Calculated properties

crystal	space group	functional	mean atomic volume [Å3/atom]
Sc2AlGa	P4/mmm	SG4	18.5
Zn3HgTe4	R3m	Stillinger-Weber (force field)	29.6
Fr2CdTe2	Ibam	PET-MAD-S 1.6 (machine-learned potential)	48.0
Ti4Mo	I4/m	EAM (force field)	17.2